First-principles data

Hg₃Cd₂STe₄ [Cm], uniaxial [010] strain of -2.4%, laterally clamped by PBEsol0+SOC -> calculated E_g 0.72 eV